First-principles data

With DFT-PBE, we obtain for a 2D sheet of vanadium ditelluride (VTe2) a net magnetic moment μ of 0.34 Bohr magnetons per atom.

Calculations on ordered In0.5Ga0.5As [Aem2, no. 39] (-1.5% uniaxial strain along [001]) with DFT-PBEsol yield a V/N of 25.3 A^3/atom.

Calculations on PdNa2C2 [P-3m1, no. 164] (at 5 GPa) with rSCAN yield a V/N of 16.0 A^3/atom.

Calculations on Ga2RuLi [Fm-3m, no. 225] with DFT-PBE yield an elastic modulus C44 of 85.11 GPa and a ν_H of 0.334.

With RPBE, we obtain for BiNa3SbCl9 [P3m1, no. 156] a CBM effective mass of 0.97 mₑ.

With DFT-r2SCAN, we obtain for MoZrN2 [P-6m2, no. 187] (-2% biaxial strain in the (10-10) plane) a density of states within about 0.2 eV of the Fermi energy of 0.438 states/eV per atom, a strain energy per atom of 14.46 meV per atom and an average in-plane normal stress (+ tensile, − compressive) of -10.60 GPa.

Calculations on β-SrSi2 [I41/amd] (+0.75% biaxial strain in the (001) plane) with DFT-PBE yield a density of states within about 0.2 eV of the Fermi energy of 0.301 states/eV per atom, a strain energy per atom of 0.776 meV per atom and an average in-plane normal stress (+ tensile, − compressive) of 0.749 GPa.

With rVV10, we obtain for Mn2Ge2Se2TeS [Pm] (remark: not the ground state) a first-shell ⟨d⟩ at the Mn site of 3.017 angstrom.

Calculations on IrCu3Al8 [C222] (-3% biaxial strain in the (010) plane) with DFT-r2SCAN yield a V/N of 14.2 A^3/atom.

With r2SCAN+D3(BJ), we obtain for ZnTeCl [P21/m, no. 11] a V/N of 26.8 A^3/atom.

Calculations on CsRbHfF6 [P3m1] (+1% uniaxial strain along [11-20]) with MACE-MPA-0 (machine-learned potential) yield a V/N of 20.0 A^3/atom.

Calculations on NbSi5C6 [P3m1, no. 156] with PET-OMat-S (machine-learned potential) (remark: without LO-TO splitting) yield a maximum zone-center phonon frequency (no LO-TO splitting) of 866 cm-1.

With DFT (LDA), we obtain for PtPdTe2 [R3m, no. 160] a formation enthalpy of -0.32 eV atom⁻¹.

Calculations on Ba3Sc2O6 [I4/mmm] with MACE-MPA-0 (machine-learned potential) yield an elastic modulus C44 of 39.87 GPa, a ν_H of 0.303, an aggregate compressional wave velocity V_P of 5.387 km/s, an aggregate shear-wave velocity V_S of 2.866 km/s and a θ_D from the mean sound velocity of 368.5 K.

Calculations on Ru5Mo [Cm, no. 8] with DFT-PBEsol yield a V/N of 13.8 A^3/atom.

With vdW-DF-cx, we obtain for In4Al2N3P3 [Cm] (+4.5% shear strain between [010] and [100]) a density of states within about 0.4 eV of the Fermi energy of 0.107 states/eV per atom.

With DFT-PBEsol, we obtain for a 2D sheet of ordered WSe1.5Te0.5 (+0.75% uniaxial strain in its plane, at right angles to a shortest lattice vector) a calculated min. direct gap of 1.359 eV.

With DFT-PBE, we obtain for InTi2C MAX phase (+0.75% uniaxial strain along [11-20]) a density of states within about 0.2 eV of the Fermi energy of 0.309 states/eV per atom, a strain energy per atom of 0.697 meV per atom and a uniaxial tensile stress (negative in compression) of 1.956 GPa.

With GFN1-xTB (tight binding), we obtain for Ti3TaC4 [P-43m, no. 215] a V/N of 12.0 A^3/atom.

Calculations on Sr2BaP2O8 [R-3m, no. 166] (+4.5% biaxial strain in the (0001) plane) with DFT-PBE yield a CBM effective mass of 0.42 mₑ.

With DFT-HSE06, we obtain for Sc4InN5 [I4/m] a calculated energy band gap of 1.98 eV.

With LAK, we obtain for Al2Fe3Mo3C2 [P-4m2, no. 115] (at 2 GPa) a density of states within about 0.2 eV of the Fermi energy of 0.571 states/eV per atom, a spin polarization near the Fermi level of -36.87 % and a highest spin moment of any atom of 2.661 Bohr magnetons.

Calculations on SnTiZr2S8 [C2/m, no. 12] (C2/m order with 33% unlike pairs) with DFT-PBE yield a V/N of 23.2 A^3/atom.

With PET-OMat-S (machine-learned potential), we obtain for TaSiCSn [Pmm2, no. 25] a lowest zone-centre optic mode frequency (negative when imaginary) of 66.17 cm-1.